DFT results

According to r²SCAN, a substitutional C impurity at the N site next to a substitutional O impurity at the N site in zinc-blende BN (charge state +1, C1 symmetry, close to Cs) has a mean C–B distance over 3 neighbors of the defect C atom in a 96-site cell with one k-point of 1.588 Å, a mean O–B distance over 3 neighbors of the defect O atom in a 96-site cell with one k-point of 1.628 Å and a net spin magnetic moment of 1 μ_B.